[r2SCAN] Zr2V4Co3C3 [C2/c, no. 15]: n(C 2p) per atom summed over filled states = 3.3, carbon 2p band centre (filled states only, Fermi level at zero) = -4.20 eV
[r2SCAN] ordered La3Ga0.5Al0.5 [I4/mmm, no. 139]: La-5d N(EF) per eV per La atom = 0.77, La-4f N(EF) per eV per La atom = 0.13, Ga-4s N(EF) per eV per Ga atom = 0.036, Ga-4p N(EF) per eV per Ga atom = 0.69, Al-3p N(EF) per eV per Al atom = 0.68
[r2SCAN] Ta4FeGe3 [I4/mcm, no. 140]: total magnetic moment per atom = 0.35 μ_B/atom
[r2SCAN] NbCo4Pt [F-43m]: calculated band-gap energy (incl. SOC) = 0.00 eV